{"formula": "Cs4Pr3DyS8", "sg": "R-3m", "xc": "r²SCAN+rVV10", "valence-band hole effective mass within the ab plane [m0]": 0.75, "hole effective mass along [001] [m0]": 3.8}
{"formula": "IrSi3P3", "sg": "P1", "xc": "r2SCAN", "hole mass mh at 24 degrees from [110] [m0]": 0.14, "hole mass 18° off the c-axis [m0]": 0.47, "hole mass mh at 20 degrees from [1−10] [m0]": 4.4}
{"formula": "Ti2CoIrSb2", "sg": "Pm", "xc": "r2SCAN", "hole effective mass along the b axis [m0]": 0.93, "effective mass of holes at 2° to the a-axis [m0]": 1.2, "effective mass of holes at 2° to the ab-plane normal [m0]": 8.7}
{"formula": "Ag2CrV2S6", "sg": "C2/m", "xc": "r2SCAN", "hole effective mass mh* at 15° from the (100) normal [m0]": 1.0, "hole mass 15° off the c-axis [m0]": 3.2, "hole effective mass along the b axis [m0]": 11}
{"formula": "Sr2UPuO6", "sg": "P2_1/c", "xc": "r²SCAN+U", "hole mass 2° off the c-axis [m0]": 14, "hole effective mass along the b axis [m0]": 41}
{"formula": "Eu2GeSe4", "sg": "P2_1", "xc": "r²SCAN+rVV10", "hole mass 7° off the c-axis [m0]": 47}
{"formula": "ordered Sb2Se0.75S2.25", "sg": "P-1", "xc": "r²SCAN+rVV10", "effective mass of holes at 10° to the b-axis [m0]": 0.94, "hole effective mass along the a axis [m0]": 1.3, "effective mass of holes at 10° to the ab-plane normal [m0]": 3.0}
{"formula": "TlCoFeF6", "sg": "P-1", "xc": "r²SCAN+U", "hole effective mass along the a axis [m0]": 4.6}
{"formula": "RbAgO2", "sg": "Cmcm", "xc": "r2SCAN", "hole effective mass along [001] [m0]": 1.2, "hole effective mass along the b axis [m0]": 11, "hole effective mass along the a axis [m0]": 25}
{"formula": "Cs3SrMn2Cl9", "sg": "P-3m1", "xc": "r²SCAN+U+rVV10", "valence-band hole effective mass within the ab plane [m0]": 6.6, "hole effective mass along [001] [m0]": 20}
{"formula": "Na4YSc3Se8", "sg": "R-3m", "xc": "r2SCAN", "valence-band hole effective mass within the ab plane [m0]": 0.45, "hole effective mass along [001] [m0]": 4.4}
{"formula": "potassium cuprate(III) (KCuO2)", "sg": "Cmcm", "xc": "r2SCAN", "hole effective mass along [001] [m0]": 1.2, "hole effective mass along the b axis [m0]": 11}
{"formula": "Ba2Mg12Sn7", "sg": "P-3", "xc": "r2SCAN", "valence-band hole effective mass within the ab plane [m0]": 0.64, "hole effective mass along [001] [m0]": 0.14}
{"formula": "C10H10CuN6O6", "sg": "P-1", "xc": "r²SCAN+rVV10", "hole mass mh at 14 degrees from [01−1] [m0]": 33, "effective mass of holes at 12° to the a-axis [m0]": 46}
{"formula": "PbFe2I8", "sg": "C2/m", "xc": "r²SCAN+U+rVV10", "hole mass mh at 6 degrees from [101] [m0]": 1.4, "hole effective mass along the b axis [m0]": 6.2, "hole mass 28° off the c-axis [m0]": 9.4}
{"formula": "CsPbNiF6", "sg": "P312", "xc": "r²SCAN+U", "valence-band hole effective mass within the ab plane [m0]": 5.2}
{"formula": "ordered Ba0.5Ca0.5Te", "sg": "P6_3/mmc", "xc": "r²SCAN+rVV10", "valence-band hole effective mass within the ab plane [m0]": 1.1, "hole effective mass along [001] [m0]": 0.18}
{"formula": "CuPS4", "sg": "C2/c", "xc": "r²SCAN+rVV10", "hole mass 7° off the c-axis [m0]": 1.6, "hole effective mass along the b axis [m0]": 2.9, "hole effective mass mh* at 7° from the (100) normal [m0]": 9.0}
{"formula": "Mn3(AsO4)2", "sg": "P21/c", "xc": "r²SCAN+U", "hole effective mass along the b axis [m0]": 1.5, "mh* (⊥ ab plane) [m0]": 12, "hole effective mass along the a axis [m0]": 23}
{"formula": "Na2TiGeS5", "sg": "Cmc2_1", "xc": "r2SCAN", "hole effective mass along the a axis [m0]": 0.35, "hole effective mass along [001] [m0]": 3.8}
{"formula": "Cs3Ca2I2Br5", "sg": "I4/mmm", "xc": "r²SCAN+rVV10", "valence-band hole effective mass within the ab plane [m0]": 3.0, "hole effective mass along [001] [m0]": 15}
{"formula": "ordered Ge0.1875Si0.8125", "sg": "P1", "xc": "r2SCAN", "hole effective mass mh* at 17° from the (100) normal [m0]": 0.30, "effective mass of holes at 15° to the b-axis [m0]": 0.33, "hole mass 16° off the c-axis [m0]": 0.36}
{"formula": "C13H17BCl2N2", "sg": "Cc", "xc": "r²SCAN+rVV10", "hole effective mass along the b axis [m0]": 3.5, "hole mass 9° off the c-axis [m0]": 24}
{"formula": "C12H12N4O3", "sg": "P-1", "xc": "r²SCAN+rVV10", "[011] hole mass [m0]": 1.9, "hole mass mh at 10 degrees from [1−11] [m0]": 5.4, "hole mass mh at 18 degrees from [110] [m0]": 25}